Calculated properties

Calculations on a Si dangling bond (backed by three Si, a centre of the Pb family) near the interface of SiO₂ layer on Si₀.₇₅Ge₀.₂₅(110) strained to match silicon in-plane (0.9 Å into the Si0.75Ge0.25 from interface 1, total charge 0, reaction: Si• + H2O → Si-OH + H) with HISS (remark: one path at one site in one model; the bonds that change differ from those named; the released atom ends up bonded, not free; not checked against measurements) yield an E_TS − E(DB⁰) − E(H₂O, gas) of 1.06 eV and an energy of the reaction-path end point relative to the neutral dangling bond and H₂O at infinite separation of 0.10 eV.

With LC-ωPBE, we obtain for an As dangling bond (backed by one Al, one Ga and one In) near the interface of Al2O3 on As-terminated In0.5Ga0.5As(001) (1.1 Å into the In0.5Ga0.5As from interface 1, the upper As-terminated (001) face of In0.5Ga0.5As against Al2O3, total charge 0, reaction: among the atoms of As• + H2O, a step that breaks O-H and forms As-H) (remark: one path at one site in one model; a more direct path may be much lower; may include a change elsewhere in the stack; not checked against measurements) an E_TS − E(DB⁰) − E(H₂O, gas) of -0.16 eV.

With LC-ωPBE, we obtain for a near-interface Si dangling-bond defect backed by one Si and two O in SiO₂ on Si(001) (model 2) (0.9 Å into the amorphous SiO2 from interface 1, total charge 0, reaction: Si• + H2O → Si-OH + H) (remark: one path at one site in one model; the bonds that change differ from those named; not checked against measurements) an E_TS − E(DB⁰) − E(H₂O, gas) of 0.78 eV and an energy of the reaction-path end point relative to the neutral dangling bond and H₂O at infinite separation of -0.22 eV.

With HSE06, we obtain for a Si dangling bond (backed by two Si and one O) near the interface of HfO2/SiO2 on Si(001) (0.5 Å into the Si from interface 4, the lower (001) face of Si against SiO2, total charge 0, reaction: Si• + H2O → Si-OH + H) (remark: one path at one site in one model; the released atom ends up bonded, not free; not checked against measurements) an E_TS − E(DB⁰) − E(H₂O, gas) of 0.34 eV and an energy of the reaction-path end point relative to the neutral dangling bond and H₂O at infinite separation of -1.27 eV.